Simulation summary

Hf3Fe2Ni (space group P4/mmm), neutral Hf vacancy (V_Hf) (next to 8 Fe), 24-atom cell; LAK; DOS near EF (about ±0.4 eV) 0.553 states/eV per atom
ZrGaSe (space group P4/nmm), P dopant on a Se site (P_Se), 1 in 8; GAM; substitution energy E_sub 0.17 eV
silver thiophosphate (Ag3PS4) (space group Pmn21), Sn dopant on an Ag site (Sn_Ag) (site 1 of 2), 1 in 12; rev-vdW-DF2 (remark: doubtful: it includes the strain energy of another functional's geometry); substitution energy E_sub 0.37 eV
Nb4GeC2Sb (space group P-6m2); mBEEF; DOS near EF (about ±0.4 eV) 0.445 states/eV per atom
YRh2As2 (space group P4/nmm); r2SCAN-L; DOS near EF (about ±0.4 eV) 0.552 states/eV per atom
(1 1 0) TiNi2Sn surface (space group Fm-3m), 6.4 Å film; r2SCAN meta-GGA; mean nearest-neighbour distance 2.566 Å; slab thickness between the outermost nuclei 4.641 Å; shortest nearest-neighbor distance 2.505 Å
SnGe2Si3N8 (space group Imm2), neutral N vacancy (next to 1 Ge and 3 Si), 28-atom cell, from the pure elements; r2SCAN+rVV10 (remark: doubtful: it includes the strain energy of another functional's geometry); ΔEf 4.55 eV
Hf3TiBi4 (space group Pmmn), two-dimensional crystal, 1 layer; rVV10; vacuum work function 4.46 eV
Cs2NbBr2I4 (space group C2/m), (110) surface, 6.8 Å film; PET-OMat-S (machine-learned potential); surface formation energy 0.05 J/m2
HfZr4NbN6 (space group P3m1), S substituting for N (site 5 of 6), 1 in 18; DFT (PBEsol); DOS near EF (about ±0.4 eV) 0.351 states/eV per atom
(1 1 0) MgSnBi2 surface (space group I-42d), 9.5 Å film; MACE-MPA-0 (machine-learned potential); surface formation energy 0.24 J/m2
(10-10) Mg3Y3CuSi2 surface (space group P-62m), 12.4 Å film; HSE06 hybrid DFT; vacuum work function 2.97 eV